compound  system  theory  remark  net s spin on the atom (in its PAW sphere) [electrons]  net p spin on the atom (in its PAW sphere) [electrons]  net d spin on the atom (in its PAW sphere) [electrons]
InGaZnO4 in the amorphous state  In atom (neighbours O at 2.11, 2.12, 2.12, 2.20, 2.26 and 2.34 Å; nearest metal In at 3.16 Å; 4.02 Å from the defect) at an O vacancy holding two H (charge +1; as one H on metal and a hydroxyl; the missing O was bonded to 1 In and 2 Ga; nearest metals Ga at 2.0 Å, Ga at 2.2 Å, In at 2.3 Å, Zn at 2.9 Å and Zn at 3.0 Å)  HSE06 on r2SCAN geometries  a learned potential made the glass; it may ionize in a larger cell; this form is never the stable one in HSE06  0.005  0.001  0.000